DFT results

crystal	symmetry	case	theory	remark	hole mass (harmonic mean over directions) [m_e]	expt.
ScInAl2N4	Ama2	-	DFT (PBEsol)	doubtful	1.631	-
novgorodovaite (CaCH₂O₃Cl)	-	+1% (001) biaxial strain	DFT-LDA	-	2.774	-
BiSbGa₂Te₆	-	two-dimensional crystal, +1.5% equibiaxial in-plane strain	GLLB-SC	-	0.596	-
wurtzite-derived ZnSiN₂	-	-	mBJ	-	1.394	-
orthorhombic ZrSi₂O₆	C222	-	DFT (PBE)	doubtful	1.971	-
h-BN	P63/mmc	-0.5% biaxial strain in the (0001) plane	rev-vdW-DF2	doubtful	1.159	-
rhombohedral HfPbLa₂O₆	R-3	P = 2 GPa	vdW-DF-cx	-	0.901	-
trigonal HgTe	P3₂21	-	DFT (PBE)	-	0.674	HgTe (F-43m): hole mass 0.4 m_e (weighted average)
monoclinic Mo₂W₂S₃Se₅	Cm	-1% (100) biaxial strain	GFN1-xTB (tight binding)	-	1.374	-
cubic Zr₃HfS₈	P-43m	-	DFT (PBEsol)	doubtful	0.676	-
monoclinic VTiHf₂O₈	Cm	-	DFT (PBE)	doubtful	5.297	-
orthorhombic In₂ZnS₄	Aem2	-	DFT (PBEsol)	doubtful	0.397	-